Computed values

r²SCAN gives La6InGa in P4/mmm a La–Ga nearest-neighbor distance of 3.49 Å, a nearest-neighbour spacing d(La–La) of 3.49 Å and a La–In nearest-neighbor distance of 3.54 Å.

r²SCAN predicts that La4B4Cl5 in C2/m has a mean Bader atomic volume of lanthanum of 22.7 Å3, a mean Bader atomic volume of boron of 12.5 Å3 and a mean Bader atomic volume of chlorine of 29.6 Å3.

r2SCAN+U gives Mg14FeAlO16 in Pmmm an Al–O nearest-neighbor distance of 1.82 Å, a Mg–O nearest-neighbor distance of 2.00 Å and a Fe–O nearest-neighbor distance of 2.10 Å.

r²SCAN predicts that La3Ni4In7 in C2/m has a Ni–In nearest-neighbor distance of 2.61 Å and a La–Ni nearest-neighbor distance of 3.09 Å.

r²SCAN gives K2VOF5 in Cm a volume of 16.4 Å³/atom.

r²SCAN predicts that LaTiSn3 in No. 194 has a DOS at E_F of 0.29 per eV per atom.

r2SCAN+U shifted to the HSE06 gap predicts that Sr2MnTiO5 in No. 46 has a refractive index n along [100] at λ = 589 nm of 2.33, a refractive index at 589 nm for light polarized along b of 2.16 and a real part of the refractive index for E ∥ c at 589 nm of 2.13.

r²SCAN gives Dy4Ni13C4 in Cmmm an average net Bader charge per Dy atom of 1.60 e, an average net Bader charge per Ni atom of -0.19 e and an average net Bader charge per C atom of -0.98 e.